With r2SCAN with HSE06 band edges, we obtain for Bi on Zn's site in MgZnO2 [Pmc21] (an ordered alloy, in the growth that favours it most, with chemical potentials relative to the elements of 0 eV for Bi and -1.15 eV for Zn) (remark: the host itself is unstable; the chemical potentials are unsure; not checked against measurements) a formation energy (charge +1, Fermi level at VBM) of -1.25 eV and a midgap formation energy of 0.68 eV.
With r2SCAN with HSE06 band edges, we obtain for O_F in rhombohedral aluminum fluoride (at the chemical-potential limit giving the lowest formation energy, Δμ(O) = -1.1 eV, Δμ(F) = -2.96 eV (elemental references)) (remark: an unsure finite-size correction; not checked against measurements) a formation energy (charge +2, Fermi level at VBM) of 0.12 eV.
With r2SCAN with HSE06 band edges, we obtain for Cd_Ca in alpha-calcium fluoride (at the chemical-potential limit giving the lowest formation energy, Δμ(Cd) = -5.32 eV, Δμ(Ca) = -10.54 eV (elemental references)) (remark: an unsure finite-size correction; not checked against measurements) a formation energy (charge -3, Fermi level at VBM) of 25.21 eV.
With r2SCAN with HSE06 band edges, we obtain for N_O in cubic indium oxide (at the chemical-potential limit giving the lowest formation energy, Δμ(N) = -1.03 eV, Δμ(O) = -3.07 eV (elemental references)) (remark: an unsure finite-size correction; not checked against measurements) a formation energy (charge +5, Fermi level at VBM) of -2.19 eV and a formation energy (charge +4, Fermi level at VBM) of -1.41 eV.
With r2SCAN+rVV10 with HSE06 band edges, we obtain for Cr on Mo's site in 2H-MoTe2 [P63/mmc] (in the growth that favours it most, with chemical potentials relative to the elements of -1.16 eV for Cr and -0.92 eV for Mo) (remark: a lower state may be missing; the defect may not keep this charge in a larger cell; not checked against measurements) a formation energy (charge +1, Fermi level at VBM) of 1.40 eV.
With r2SCAN+rVV10 with HSE06 band edges + a hydrogenic model with r2SCAN's band mass, we obtain for Sc on Cd's site in zinc-blende CdTe [F-43m] (in the growth that favours it most, with chemical potentials relative to the elements of -2.06 eV for Sc and 0 eV for Cd) (remark: not checked against measurements) a formation energy (charge 0, Fermi level at VBM) of 1.31 eV.
With r2SCAN with HSE06 band edges, we obtain for Rh_Al in YAG (YAG) (16a site, 6-fold coordinated by O, average neighbour distance 1.92 Å, at the chemical potentials giving the lowest formation energy, μ_Rh = -0.43 eV and μ_Al = -6.49 eV referenced to the elements) (remark: an unsure finite-size correction; not checked against measurements) a formation energy (charge +3, Fermi level at VBM) of -3.03 eV.
Calculations on Cl_i in rhombohedral lanthanum aluminate (best-case growth conditions for incorporation, μ_Cl = -1.27 eV with the elemental standard state as zero) with r2SCAN with HSE06 band edges (remark: a lower state may be missing; not checked against measurements) yield a formation energy (charge +3, Fermi level at VBM) of 4.49 eV.
Calculations on Cd_Sb in stibnite antimony trisulfide (Wyckoff 4c, CN = 6 (S), d_avg = 2.84 Å, growth conditions minimizing the formation energy, with μ_Cd − μ_Cd(element) = -1.57 eV and μ_Sb − μ_Sb(element) = -0.8 eV) with r2SCAN+rVV10 with HSE06 band edges (remark: not checked against measurements) yield a formation energy (charge +1, Fermi level at VBM) of 0.28 eV, a formation energy (charge -1, Fermi level at VBM) of 1.23 eV and a midgap formation energy of 0.31 eV.
Calculations on Si_S in zinc-blende ZnS [F-43m] (at the chemical-potential limit giving the lowest formation energy, Δμ(Si) = 0 eV, Δμ(S) = -1.97 eV (elemental references)) with r2SCAN with HSE06 band edges (remark: an unsure finite-size correction; not checked against measurements) yield a formation energy (charge +4, Fermi level at VBM) of 0.16 eV and a formation energy (charge +3, Fermi level at VBM) of 0.73 eV.
With r2SCAN with HSE06 band edges, we obtain for Cr_i in cubic ordered Mg0.125Zn0.875Se [F-43m] (ordered alloy, at the chemical-potential limit that minimizes the defect formation energy, μ_Cr = 0 eV referenced to the element) (remark: a lower state may be missing; an unsure finite-size correction; not checked against measurements) a formation energy (charge +4, Fermi level at VBM) of 0.32 eV and a formation energy (charge +3, Fermi level at VBM) of -0.40 eV.
With r2SCAN with HSE06 band edges, we obtain for Ir_W in monoclinic tungsten trioxide (WO3) [P21/c] (at the chemical-potential limit giving the lowest formation energy, Δμ(Ir) = -0.66 eV, Δμ(W) = -5.96 eV (elemental references)) (remark: not checked against measurements) a formation energy (charge +3, Fermi level at VBM) of -0.64 eV, a formation energy (charge +2, Fermi level at VBM) of 0.10 eV, a formation energy (charge +1, Fermi level at VBM) of 1.20 eV, a formation energy (charge 0, Fermi level at VBM) of 2.31 eV, a formation energy (charge -1, Fermi level at VBM) of 4.02 eV and a formation energy (charge -2, Fermi level at VBM) of 6.28 eV.
With r2SCAN with HSE06 band edges + a polaron self-interaction correction, we obtain for Sr_Ta in LiNbO3-type lithium tantalate (at the chemical-potential limit giving the lowest formation energy, Δμ(Sr) = -6.01 eV, Δμ(Ta) = -8.51 eV (elemental references)) (remark: not converged with the cell's size; not checked against measurements) a formation energy (charge -2, Fermi level at VBM) of 9.82 eV.
With r2SCAN+rVV10 with HSE06 band edges, we obtain for Nb_Zn in tetragonal ordered Mg0.5Zn0.5Se [P-4m2] (atomically ordered alloy, growth limit most favourable to defect formation, niobium and zinc chemical potentials of -0.41 and -0.16 eV, respectively, measured from the elements) (remark: an unsure finite-size correction; not checked against measurements) a formation energy (charge +3, Fermi level at VBM) of -0.75 eV.
With r2SCAN with HSE06 band edges, we obtain for Ca_La in A-type lanthanum oxide (at the chemical-potential limit giving the lowest formation energy, Δμ(Ca) = -5.31 eV, Δμ(La) = -7.53 eV (elemental references)) (remark: not checked against measurements) a formation energy (charge +1, Fermi level at VBM) of 0.40 eV, a formation energy (charge -1, Fermi level at VBM) of 2.42 eV and a midgap formation energy of -0.22 eV.
Calculations on interstitial W in ferroelectric LiNbO3 [R3c] (in the growth that favours it most, with chemical potentials relative to the elements of 0 eV for W) with r2SCAN with HSE06 band edges (remark: a lower state may be missing; not checked against measurements) yield a formation energy (charge +1, Fermi level at VBM) of -1.00 eV.